Computed values

According to r²SCAN ΔSCF, a Ta atom (bonded to 6 N at 2.05 to 2.29 Å and 2 Ta at 2.74 to 2.79 Å; 4.2 Å into the electrode from the electrode's outer plane) in a stack of amorphous Al2O3 sandwiched between TaN(001) electrodes (remark: atoms' shifts narrowly missed their lab check; one small model of the interface; the stack has a lower, rebuilt form) has a Ta 4f binding-energy shift from gaseous TaF5 (Fermi-level reference for the solid, vacuum-level reference for the gas) of -12.24 eV and a Ta 4f core-level shift relative to the mean binding energy inside the electrode of -0.47 eV.